DFT results

HSE06 run on K4PaNp3O12 in C2/m finished: calculated band gap = 3.01 eV
r²SCAN+rVV10 run on Ba₆AuAs₂P in P2₁/c finished: calculated band gap = 0.06 eV